{"compound": "MnRu2Al", "space_group": "#139", "system": "-3% biaxial strain in the (001) plane, other dimensions held", "method": "PBEsol", "density of electronic states g(E) within roughly 0.4 eV on either side of the Fermi level [states/eV per atom]": 0.406, "largest local spin magnetic moment μ_spin [Bohr magnetons]": 2.282, "strain-induced change in total energy [meV/atom]": 44.95, "mean biaxial stress (tension positive) [GPa]": -19.91}